- InAlP2 (P-4m2, #115), vanadium replacing aluminum: DD-RSH-CAM nearest-neighbour V–P distance, charge state 0 2.42 angstrom, off-center distance of the V dopant, charge state 0 0.00 angstrom, nearest-neighbour V–P distance, charge state -1 2.47 angstrom, off-center distance of the V dopant, charge state -1 0.15 angstrom